HSE06 run on barium gold arsenide Ba2Au5As3 in C222, Pb replacing Au (site 4 of 4), substitution level 1/15 finished: N(E) within ~0.4 eV of EF = 0.304 states/eV per atom
r²SCAN run on IrPt5Pd4Si5 in C2, far pair finished: N(E) within ~0.4 eV of EF = 0.312 states/eV per atom
LAK run on molybdenum tungsten boride MoWB4 in Cm finished: N(E) within ~0.4 eV of EF = 0.276 states/eV per atom
HISS run on Ni6AuZn5 in P2/m, neutral Zn vacancy (next to 2 Au, 8 Ni and 2 Zn), 24-atom cell finished: N(E) within ~0.4 eV of EF = 0.258 states/eV per atom
r²SCAN run on Ru2CuO6 in P42/mnm, neutral Cu-on-Ru antisite, 36-atom cell finished: N(E) within ~0.4 eV of EF = 0.572 states/eV per atom
HSE06 run on strontium tin phosphide Sr4SnP in P4/mmm finished: N(E) within ~0.4 eV of EF = 0.354 states/eV per atom
optPBE-vdW run on YIrZn in P31m finished: N(E) within ~0.4 eV of EF = 0.468 states/eV per atom
PBEsol run on Ti-Au-In compound TiAuIn2 in P4/mmm, Al replacing In, substitution level 1/16 finished: N(E) within ~0.4 eV of EF = 0.543 states/eV per atom
vdW-DF run on barium copper arsenide BaCuAs in Cmcm finished: N(E) within ~0.4 eV of EF = 0.147 states/eV per atom
WC run on V-Al compound V3Al in Pm-3n, Ag replacing Al, 25% Ag doping finished: N(E) within ~0.4 eV of EF = 1.280 states/eV per atom, net spin magnetisation per cell = 0.000 μB, largest single-site spin moment (m_max) = 0.000 μB
r²SCAN+D3(BJ) run on Hf3Ti2Se9Te in P3m1, neutral Se vacancy (site 1 of 9), 45-atom cell finished: N(E) within ~0.4 eV of EF = 0.355 states/eV per atom
vdW-DF3-opt1 run on NbHfSe2Te2 in Cm (remark: doubtful: the average over energy may be far from the value at the Fermi level itself, and can even change the other way) finished: N(E) within ~0.4 eV of EF = 0.514 states/eV per atom
HSE06 run on strontium copper germanide SrCuGe in P-6m2, neutral missing Cu atom, simulation box of 24 atoms finished: N(E) within ~0.4 eV of EF = 0.457 states/eV per atom
HSE06 run on W-Mo compound WMo in Amm2, neutral missing Mo atom (site 1 of 3), simulation box of 36 atoms (remark: doubtful) finished: N(E) within ~0.4 eV of EF = 0.409 states/eV per atom
HSE06 run on titanium zinc germanide Ti4ZnGe7 in I-4m2, neutral missing Zn atom, simulation box of 48 atoms finished: N(E) within ~0.4 eV of EF = 0.357 states/eV per atom
r²SCAN+rVV10 run on V-Rh compound V7Rh in Im-3m, Ru replacing Rh, substitution level 1/4 finished: N(E) within ~0.4 eV of EF = 1.203 states/eV per atom
TASK run on WNb5CN5 in Cm finished: N(E) within ~0.4 eV of EF = 0.187 states/eV per atom
optB88-vdW run on Ca-Mg-Cu compound CaMg6Cu6 in C2/m, Fe replacing Cu (site 2 of 2), substitution level 1/12 finished: N(E) within ~0.4 eV of EF = 0.465 states/eV per atom, spin polarization near the Fermi level = -11.40 %, net spin magnetisation per cell = 2.295 μB, largest single-site spin moment (m_max) = 2.431 μB
r²SCAN+SOC run on Pd-Au-Bi compound PdAuBi4 in P21/c finished: N(E) within ~0.4 eV of EF = 0.447 states/eV per atom
PBEsol run on Ti-Ag-Au-Zn compound Ti4AgAu3Zn8 in I4/mmm finished: N(E) within ~0.4 eV of EF = 0.873 states/eV per atom
r²SCAN run on La-Rh-Ni compound La2Rh3Ni in R-3m, Au replacing Rh, substitution level 1/12 finished: N(E) within ~0.4 eV of EF = 0.614 states/eV per atom
r²SCAN run on chromium palladium phosphide CrPd5P in P4/mmm, As replacing P, substitution level 1/4 finished: N(E) within ~0.4 eV of EF = 0.634 states/eV per atom, spin polarization near the Fermi level = 65.44 %, net spin magnetisation per cell = 14.62 μB, largest single-site spin moment (m_max) = 3.625 μB
HSE06 run on hafnium nickel phosphide HfNiP in P-6m2, Cu replacing Ni, substitution level 1/12 finished: N(E) within ~0.4 eV of EF = 0.375 states/eV per atom
HSE06 run on rock-salt ScS in Fm-3m finished: N(E) within ~0.4 eV of EF = 0.435 states/eV per atom
HSE06 run on Mg3Ag2Ga4Al2 in P-3m1, neutral Mg vacancy (13-fold site), 44-atom cell finished: N(E) within ~0.4 eV of EF = 0.247 states/eV per atom
HSE06 run on Sr-Fe-In compound SrFe2In3 in Cmcm, Ru replacing Fe, substitution level 1/8 (remark: not the ground state) finished: N(E) within ~0.4 eV of EF = 0.336 states/eV per atom, spin polarization near the Fermi level = -7.89 %, net spin magnetisation per cell = 21.05 μB, largest single-site spin moment (m_max) = 3.201 μB
SOGGA run on Ta-W-Ir compound TaWIr6 in P4/mmm, neutral Ir-on-Ta antisite, simulation box of 32 atoms finished: N(E) within ~0.4 eV of EF = 0.582 states/eV per atom
r²SCAN+SOC run on Y2AsSb in R-3m, Pb substituting for Y, 1 in 14 finished: N(E) within ~0.4 eV of EF = 0.195 states/eV per atom
LDA run on YAuGa6 in P4/mmm finished: N(E) within ~0.4 eV of EF = 0.266 states/eV per atom
PBEsol run on Nb-Pb compound Nb8Pb in I4/mmm finished: N(E) within ~0.4 eV of EF = 1.038 states/eV per atom
HISS run on ZrPd2Si2 in I4/mmm, neutral N interstitial, 25-atom cell finished: N(E) within ~0.4 eV of EF = 0.314 states/eV per atom
r²SCAN run on alpha-Pt2Si finished: N(E) within ~0.4 eV of EF = 0.264 states/eV per atom